MACE-MPA-0 (machine-learned potential) gives TiVCo2Sb2 (space group P-4m2) an E_form of -0.43 eV per atom.
r2SCAN gives tetragonal GaAl₂P₂As (space group I4̄m2) a directional harmonic mean hole mass ⟨1/mh*⟩⁻¹ of 0.283 mₑ.
WC gives orthorhombic Y₄AsBiSb₂ (space group Cmmm) (under biaxial strain of -3.6% in the (001) plane) a density of states within about 0.2 eV of the Fermi energy of 0.161 states/eV per atom.
LAK predicts that cubic MnIrCoGe (space group F4̄3m) (at 12 GPa) has a calculated band gap of 0.00 eV.
r2SCAN-L gives Cu3O (space group P-31m) (at 3 GPa) a density of states within about 0.2 eV of the Fermi energy of 0.224 states/eV per atom.
rVV10 gives trigonal HfTiPtSe₆ (space group P3m1) an elastic constant C33 of 41.53 GPa, an elastic constant C44 of 14.03 GPa and a Hill-averaged Poisson ratio of 0.253.
PBEsol gives tetragonal Ag₂ZnPbS₄ (space group I4̄) a frequency of the lowest Γ-point optical mode (negative values denote imaginary frequencies) of 33.90 cm^-1.
PBEsol gives hexagonal MoV₂B₆ (space group P6/mmm) a density of states within about 0.2 eV of the Fermi energy of 0.402 states/eV per atom, a polycrystalline shear modulus in the Voigt-Reuss-Hill approximation of 220.4 GPa, an E_VRH of 534.2 GPa, an elastic constant C11 of 661.8 GPa, an elastic constant C12 of 140.9 GPa and an elastic constant C13 of 177.1 GPa.
PBEsol predicts that monoclinic Pb₃Se₄ (space group C2/m) (using the Sn₃Se₄ cell parameters) has a frequency of the lowest Γ-point optical mode (negative values denote imaginary frequencies) of 41.50 cm^-1.
SevenNet-0 (machine-learned potential) gives trigonal In₃Al₂GaSb₆ (space group P31m) (+1.5% equibiaxial strain in (0001), other strain components zero) (remark: without LO-TO splitting) a maximum zone-center phonon frequency (no LO-TO splitting) of 261 cm^-1.
BEEF-vdW predicts that trigonal HfMo₂C₃ (space group P3̄m1) has an E_form of -0.27 eV per atom.
r2SCAN+D3(BJ) gives monoclinic Cu₂HgGeS₃Te (space group Cm) (remark: doubtful: the gap is so narrow that the bands may be inverted) a directional harmonic mean hole mass ⟨1/mh*⟩⁻¹ of 0.796 mₑ.
HSE06 predicts that NaLi2SeCl (space group I4mm) has an E_form of -1.49 eV per atom.
PBEsol predicts that K2HfRuO6 (space group Fm-3m) (on the lattice of K2NbRuO6) has an electron-phonon resistivity at 300 K of 10.9 μΩ cm.
PBEsol+D3 gives Na2SiGeH6 (space group Pm) a volume of 12.0 Å3/atom.
HSE06 gives tetragonal PtAg₃ (space group P4/mmm) a volume of 16.9 Å3/atom.